DFT results

monoclinic SnIn2Te4 [C2/m, #12] was studied in HLE17, where its near-Fermi-level density of states (DOS, window half-width ≈ 0.4 eV) equals 0.225 states/eV per atom.
The neutral V(In) defect in tetragonal Pd2ZnIn [P4/mmm, #123] (32-atom supercell) was studied in DFT (PBEsol), where its near-Fermi-level density of states (DOS, window half-width ≈ 0.4 eV) equals 0.391 states/eV per atom.